Calculated properties

| compound | space group | case | method | remark | result |
|---|---|---|---|---|---|
| ZrMo2Se4Te2 | - | two-dimensional crystal | HSE06 | - | density of electronic states g(E) within roughly 0.4 eV on either side of the Fermi level 0.305 states/eV per atom |
| tetragonal potassium borohydride | - | (001) surface, 6.5 Å thick film | MS2 | - | conduction band minimum below the vacuum level 0.66 eV |
| CaIrAl3Ga3 | P4mm | - | r2SCAN | - | density of electronic states g(E) within roughly 0.4 eV on either side of the Fermi level 0.321 states/eV per atom |
| Sr2Sc2O5 | C2/m | point defect O_i^{×}, 36-atom supercell, referenced to the pure elements | rMS-RPBEl | doubtful: it includes the strain energy of another functional's geometry | formation energy 0.00 eV |
| Zr7TaC4N4 | Pm | point defect Hf_Zr (site 3 of 7), 1 out of 21 | optPBE-vdW | - | density of electronic states g(E) within roughly 0.4 eV on either side of the Fermi level 0.316 states/eV per atom |
| Ta2WAl | P4/mmm | point defect Ge_Al, 1 out of 8 | r2SCAN | - | density of electronic states g(E) within roughly 0.4 eV on either side of the Fermi level 0.526 states/eV per atom |
| TiTa2Te4 | C2/m | (110) surface, 6.9 Å thick film | r2SCAN | doubtful: it includes the strain energy of another functional's geometry | surface energy σ 0.64 J m⁻² |
| Hf6GaSb2 | P-62m | (10-10) surface, 19.4 Å thick film | MACE-MPA-0 (machine-learned potential) | - | surface energy σ 1.36 J m⁻² |